DFT results

Si/Ti-terminated TiSi(210) with one Si atom 0.7 Å below the surface replaced by Sb (axes b < c < a) was studied in rev-vdW-DF2 (remark: this method missed its lab check on pure metals), where its substitutional incorporation energy (Sb source: gaseous SbH3 minus 3/2 H2, Si sink: crystalline Si) equals -0.90 eV and its ΔE_seg (this site minus the equivalent site at 5.0 Å depth) equals -1.27 eV.